We ran PBE0 on triclinic Ca7BiZr8(BO3)16 [#2] (remark: the magnetic order is undecided) and found that its total magnetic moment per atom is 0.01 Bohr magnetons per atom.
When tetragonal CaPdIn5 [#123] is calculated with DFT (PBEsol), the ΔE_f is -0.41 eV/atom.
When rhombohedral MgCrTi(PO4)3(01-12) [#161] is calculated with r2SCAN+U, the specific surface energy is 0.89 J m-2.
We ran r2SCAN+rVV10 on magnesium at an interstitial site in tetragonal Ga4SnSb2Te [#121] and found that its change in total magnetization of the cell upon insertion of one Mg atom is 0.00 μ_B.